## Ir3 Mg1 Si7 [R-3c, no. 167]
r²SCAN results
crystallographic density D_x: 8.14 g cm⁻³
formation energy ΔE_cp relative to the most competing phases: 1 meV per atom
cohesive energy (E_coh): 5.60 eV per atom
total DOS at the Fermi energy: 0.26 per eV per atom

## LiTlO2 [I41/amd]
r²SCAN results
crystallographic density D_x: 8.46 g cm⁻³
formation energy ΔE_cp relative to the most competing phases: 33 meV per atom
cohesive energy (E_coh): 3.57 eV per atom

## Li2VO3 [C2/m]
r²SCAN+U results
crystallographic density D_x: 3.66 g cm⁻³
formation energy ΔE_cp relative to the most competing phases: 30 meV per atom

## Pt1 Rb2 Se2 [Immm, no. 71]
r²SCAN+rVV10 results
crystallographic density D_x: 6.06 g cm⁻³
formation energy ΔE_cp relative to the most competing phases: -93 meV per atom
cohesive energy (E_coh): 3.69 eV per atom

## KInH3 [Pm-3m]
GGA-PBEsol results
crystallographic density D_x: 3.55 g cm⁻³
total DOS at the Fermi energy: 0.13 per eV per atom

## O4 Se1 Te1 [P-4, no. 81]
r²SCAN results
crystallographic density D_x: 4.74 g cm⁻³
formation energy ΔE_cp relative to the most competing phases: 21 meV per atom
cohesive energy (E_coh): 3.57 eV per atom
observed: O4 Se1 Te1 (Cc): density 4.927 g/cm³ (X-ray diffraction)

## Cu1 I3 Na1 Rb1 [Cmcm, no. 63]
r²SCAN+rVV10 results
crystallographic density D_x: 4.49 g cm⁻³
formation energy ΔE_cp relative to the most competing phases: 10 meV per atom
cohesive energy (E_coh): 2.86 eV per atom

## O5 Pd1 Zn4 [P4_2/mmc, no. 131]
r²SCAN results
crystallographic density D_x: 6.21 g cm⁻³
cohesive energy (E_coh): 3.81 eV per atom

## manganese(III) oxide (Mn2O3) [R-3, no. 148]
r²SCAN results
crystallographic density D_x: 5.23 g cm⁻³
formation energy ΔE_cp relative to the most competing phases: 6 meV per atom
cohesive energy (E_coh): 5.06 eV per atom
observed: Mn2O3 (phase not stated): density 5 g/cm³, cohesive energy 2267.9 kJ/mol (298 K)

## Ca1 H3 Rh1 [Pm-3m, no. 221]
GGA-PBEsol results
crystallographic density D_x: 5.13 g cm⁻³
total DOS at the Fermi energy: 0.17 per eV per atom

## rubidium hexafluorotantalate (RbTaF6) [R-3, no. 148]
r²SCAN results
crystallographic density D_x: 4.87 g cm⁻³
formation energy ΔE_cp relative to the most competing phases: -58 meV per atom
cohesive energy (E_coh): 5.27 eV per atom

## Cl2 La4 O5 [R-3m, no. 166]
r²SCAN+D4 results
crystallographic density D_x: 5.42 g cm⁻³
formation energy ΔE_cp relative to the most competing phases: 73 meV per atom

## Cd1 S1 Se2 Si1 [C222_1, no. 20]
r²SCAN results
crystallographic density D_x: 4.12 g cm⁻³
formation energy ΔE_cp relative to the most competing phases: 28 meV per atom
cohesive energy (E_coh): 3.41 eV per atom

## Cs4 Hg1 S2 [P3m1, no. 156]
r²SCAN+rVV10 results
crystallographic density D_x: 4.20 g cm⁻³
formation energy ΔE_cp relative to the most competing phases: 104 meV per atom
cohesive energy (E_coh): 2.43 eV per atom

## Br5 Pt1 Rh1 Se1 [P-1, no. 2]
r²SCAN+rVV10 results
crystallographic density D_x: 6.24 g cm⁻³
formation energy ΔE_cp relative to the most competing phases: 7 meV per atom
cohesive energy (E_coh): 3.21 eV per atom

## H1 In1 Ti3 [R-3m, no. 166]
r²SCAN results
crystallographic density D_x: 5.94 g cm⁻³
cohesive energy (E_coh): 4.05 eV per atom
total DOS at the Fermi energy: 0.704 per eV per atom

## potassium graphite (KC8) [Fmmm, no. 69]
r²SCAN results
crystallographic density D_x: 2.00 g cm⁻³
formation energy ΔE_cp relative to the most competing phases: -15 meV per atom
cohesive energy (E_coh): 6.91 eV per atom
total DOS at the Fermi energy: 0.21 per eV per atom

## BaIn4Pb4 [I4/mmm]
r²SCAN results
crystallographic density D_x: 8.38 g cm⁻³
formation energy ΔE_cp relative to the most competing phases: 109 meV per atom
cohesive energy (E_coh): 2.72 eV per atom
total DOS at the Fermi energy: 0.41 per eV per atom

## Pb4MgIn2O8 [P-1]
r²SCAN results
crystallographic density D_x: 8.13 g cm⁻³
formation energy ΔE_cp relative to the most competing phases: 140 meV per atom
cohesive energy (E_coh): 4.24 eV per atom

## chalcopyrite cadmium germanium phosphide [I-42d, no. 122]
r²SCAN results
crystallographic density D_x: 4.57 g cm⁻³
formation energy ΔE_cp relative to the most competing phases: -18 meV per atom
cohesive energy (E_coh): 3.10 eV per atom
observed: density 4.48 g/cm³ (chalcopyrite)

## P2 Ru2 Sr1 [I4/mmm, no. 139]
r²SCAN results
crystallographic density D_x: 6.34 g cm⁻³
formation energy ΔE_cp relative to the most competing phases: -222 meV per atom
cohesive energy (E_coh): 5.28 eV per atom
total DOS at the Fermi energy: 0.31 per eV per atom

## K2TiO2F2 [P21/m]
r²SCAN+rVV10 results
crystallographic density D_x: 3.16 g cm⁻³
cohesive energy (E_coh): 5.18 eV per atom

## Cl4 O2 Rb1 Re1 [P1, no. 1]
r²SCAN+rVV10 results
crystallographic density D_x: 3.96 g cm⁻³
formation energy ΔE_cp relative to the most competing phases: 7 meV per atom
cohesive energy (E_coh): 3.93 eV per atom

## Ag1 As1 Se2 [R-3m, no. 166]
GGA-PBE results
crystallographic density D_x: 6.48 g cm⁻³
formation energy ΔE_cp relative to the most competing phases: 42 meV per atom
cohesive energy (E_coh): 2.76 eV per atom
total DOS at the Fermi energy: 0.07 per eV per atom